Calculated properties

We ran r2SCAN with spin–orbit coupling on holes in BaLa2In2S7 (space group Pbam, no. 55) and found that its thermoelectric power (TEP) at 600 K with doping of 1e+18 per cubic centimetre is 636 μV K⁻¹, its thermoelectric power (TEP) at 600 K with doping of 1e+19 per cubic centimetre is 440 μV K⁻¹, its thermoelectric power (TEP) at 600 K with doping of 1e+20 per cubic centimetre is 258 μV K⁻¹ and its thermoelectric power (TEP) at 600 K with doping of 1e+21 per cubic centimetre is 130 μV K⁻¹.